{"compound": "TaMoSe3Te", "space_group": "No. 25", "system": "neutral Va_{Te} center, supercell size: 24 atoms, reference: pure elements", "method": "optB88-vdW", "remark": "doubtful: the cells may differ in a second way, such as a distortion that only some of them made, so their differences needn't come from the stated change", "ΔE_f [eV]": 2.13}
{"compound": "Fe2P2O7", "space_group": "C2/m", "system": "(010) surface, 4.0 Å film", "method": "optPBE-vdW", "E_vac − E_VBM [eV]": 5.26}
{"compound": "MgTbNi", "space_group": "No. 63", "method": "optPBE-vdW", "DOS within ~0.2 eV of E_F [states/eV per atom]": 2.760, "spin polarization P close to the Fermi level [%]": -75.30, "maximum spin magnetic moment on a single atom [μ_B]": 5.740}
{"compound": "Sb12P2Se14Te7", "space_group": "No. 146", "system": "large pair separation", "method": "r2SCAN+D3(BJ)", "binding energy E_b of the defect pair (negative for attraction) [eV]": 0.159}
{"compound": "Rb2LiCdF6", "space_group": "No. 225", "system": "neutral Li_{Cd} center, supercell size: 40 atoms, reference: pure elements", "method": "r2SCAN+SOC", "remark": "doubtful: it includes the strain energy of another functional's geometry", "ΔE_f [eV]": 2.42}
{"compound": "(110)-oriented HfZr2Ag surface", "space_group": "No. 123", "system": "t_film = 11.1 Å", "method": "r2SCAN meta-GGA", "surface energy γ [J/m²]": 1.77}
{"compound": "(10-10)-oriented Sr2CdO3 surface", "space_group": "No. 164", "system": "t_film = 15.4 Å", "method": "r2SCAN meta-GGA", "remark": "doubtful: the cells may differ in a second way, such as a distortion that only some of them made, so their differences needn't come from the stated change", "electron affinity [eV]": 1.89}
{"compound": "LaYRhCu", "space_group": "No. 216", "method": "DFT (PBEsol)", "formation energy from the elements [eV atom⁻¹]": -0.41}
{"compound": "(100)-oriented GaAlSb2 surface", "space_group": "No. 31", "system": "t_film = 4.3 Å", "method": "HSEsol+SOC", "calculated minimum direct band gap [eV]": 1.947}
{"compound": "LiSeAsS", "space_group": "Cm", "method": "r2SCAN meta-GGA", "calculated minimum direct band gap [eV]": 0.796}
{"compound": "(110)-oriented Ra2CaWO6 surface", "space_group": "No. 225", "system": "t_film = 6.0 Å", "method": "PET-MAD-S 1.6 (machine-learned potential)", "surface energy γ [J/m²]": 1.02}
{"compound": "(100)-oriented KInTe2 surface", "space_group": "No. 140", "system": "t_film = 4.3 Å", "method": "HSE06 hybrid DFT", "calculated E_gap [eV]": 2.85}
{"compound": "FeCuGe4", "space_group": "Fmmm", "system": "Cr substituting for Fe, 1 in 4", "method": "r2SCAN meta-GGA", "unit cell dimension a [Å]": 8.404, "cell parameter along the b axis [Å]": 8.390, "cell parameter along the c axis [Å]": 10.09, "mean dopant-site bond length (CN = 10) [Å]": 2.520, "change in cell volume per atom [%]": 1.325}
{"compound": "Rb2K2BeAs2", "space_group": "No. 166", "method": "DFT (PBEsol)", "mean atomic volume [Å3/atom]": 35.5}
{"compound": "In4GaAl3N8", "space_group": "No. 6", "system": "neutral Va_{In} center (site 4 of 4), 32 atoms per supercell", "method": "optB88-vdW", "cell spin magnetic moment [μ_B]": 3, "maximum spin magnetic moment on a single atom [μ_B]": 0.455}
{"compound": "(111)-oriented VRu3 surface", "space_group": "No. 221", "system": "t_film = 13.0 Å", "method": "HSE06 hybrid DFT", "calculated E_gap [eV]": 0.00}
{"compound": "(001)-oriented Nb2Mo3Si10 surface", "space_group": "No. 69", "system": "t_film = 11.4 Å", "method": "optB88-vdW", "E_vac − E_F [eV]": 3.73}
{"compound": "NaGaSi", "space_group": "No. 164", "system": "Mg_{Na} center, 1 of 18 replaced", "method": "r2SCAN meta-GGA", "ΔE_sub [eV]": 0.96}
{"compound": "(11-20)-oriented La4InGa3 surface", "space_group": "No. 166", "system": "t_film = 10.6 Å", "method": "HSE12s", "remark": "doubtful: it includes the strain energy of another functional's geometry", "surface energy γ [J/m²]": 0.86}
{"compound": "MgHfSb", "space_group": "P4/nmm", "method": "PBEsol+SOC", "calculated E_gap [eV]": 0.00}
{"compound": "K2PdF3Br", "space_group": "Amm2", "system": "(010) surface, 19.8 Å film", "method": "HSE06 hybrid DFT", "calculated minimum direct band gap [eV]": 2.566}
{"compound": "(110)-oriented ScIrCoIn surface", "space_group": "No. 216", "system": "t_film = 8.9 Å", "method": "vdW-DF", "DOS within ~0.2 eV of E_F [states/eV per atom]": 0.794}
{"compound": "gamma-TeO2", "space_group": "P212121", "system": "Co substituting for Te, 1 in 8", "method": "PBEsol+SOC", "cell spin magnetic moment [μ_B]": 4.989, "maximum spin magnetic moment on a single atom [μ_B]": 2.924, "largest orbital moment magnitude on any atom [μ_B]": 0.049}
{"compound": "Al2InSi3C3N3", "space_group": "P31m", "method": "PBE0", "formation energy referenced to the P3m1 phases of AlSiCN and InSiCN [meV per atom]": -15.87}
{"compound": "Cs2BrClF2", "space_group": "No. 107", "system": "neutral Va_{F} center (next to 1 Cl and 5 Cs), 30 atoms per supercell", "method": "DFT (PBEsol)", "cell spin magnetic moment [μ_B]": 1, "maximum spin magnetic moment on a single atom [μ_B]": 0.515}
{"compound": "C14 Laves phase Na2Ba", "space_group": "P63/mmc", "system": "neutral N interstitial, 36-atom cell, Ba-rich", "method": "PET-OMAD-S (machine-learned potential)", "ΔE_f [eV]": -0.33}
{"compound": "Sn3SiGe4", "space_group": "No. 25", "system": "In_{Sn} center (next to 2 Ge and 2 Sn), 1 of 12 replaced", "method": "DFT (PBEsol)", "unit cell dimension a [Å]": 4.119, "cell parameter along the b axis [Å]": 4.253, "cell parameter along the c axis [Å]": 12.15, "mean dopant-site bond length (CN = 4) [Å]": 2.679, "change in cell volume per atom [%]": -0.294}
{"compound": "SrLaO4", "space_group": "Cm", "system": "(010) surface, 8.1 Å film", "method": "TASK", "DOS within ~0.2 eV of E_F [states/eV per atom]": 1.190}
{"compound": "Zn8S3Se4Te", "space_group": "Pm", "method": "optB86b-vdW", "calculated widest gap in the density of states around E_F [eV]": 0.771, "calculated E_gap (HOMO-LUMO) [eV]": 0.771}
{"compound": "AuGa2Se4", "space_group": "No. 111", "system": "neutral Va_{Au} center, 28 atoms per supercell", "method": "DFT (PBEsol)", "DOS within ~0.4 eV of E_F [states/eV per atom]": 0.216}
{"compound": "Ca5MgTeS5", "space_group": "No. 8", "method": "HSE06 hybrid DFT", "remark": "doubtful", "conduction-band effective mass [m_0]": 0.41}
{"compound": "Hf3S4Te2", "space_group": "No. 156", "method": "rev-vdW-DF2", "DOS within ~0.4 eV of E_F [states/eV per atom]": 0.205}